Simulation summary

Within r2SCAN+rVV10, silicon-doped tetragonal ZrO2 (P42/nmc) at 6.25% cation substitution, dopants stacked in consecutive adjacent cation planes normal to the polar structure's b axis (Zr30Si2O64 supercell, cell shape and volume relaxed to zero stress) is found to have an average QTAIM atomic charge of Si of 3.31 e, an average QTAIM atomic charge of Zr of 2.70 e and an average QTAIM atomic charge of O of -1.37 e.
Within r2SCAN+rVV10, polar orthorhombic (Pca21) HfO2 with Si on 6.25% of the cation sites (clamped to the polar phase's (001) plane at -2% biaxial strain, in its own lowest orientation, one quasi-random Hf30Si2O64 cell) is found to have an average QTAIM atomic charge of Si of 3.29 e, an average QTAIM atomic charge of Hf of 2.73 e and an average QTAIM atomic charge of O of -1.38 e.
Within r2SCAN+rVV10, the tetragonal polymorph of ZrO2 (P42/nmc) with 12.5% of its cations replaced by Si so that one cation plane normal to the polar phase's a axis is filled before the adjacent one is started (Zr28Si4O64 supercell, cell shape and volume relaxed to zero stress) (remark: the tetragonal cell is distorted, and is tetragonal only on average) is found to have an average QTAIM atomic charge of Si of 3.30 e, an average QTAIM atomic charge of Zr of 2.70 e and an average QTAIM atomic charge of O of -1.39 e.
the tetragonal P42/nmc phase of ZrO2 with Si on 6.25% of the cation sublattice and charge-uncompensated vacancies on 1.56% of the O sublattice (fully relaxed, single Zr30Si2O63 SQS) was studied in r2SCAN+rVV10, where its average QTAIM atomic charge of Si equals 3.30 e, its average QTAIM atomic charge of Zr equals 2.66 e and its average QTAIM atomic charge of O equals -1.37 e.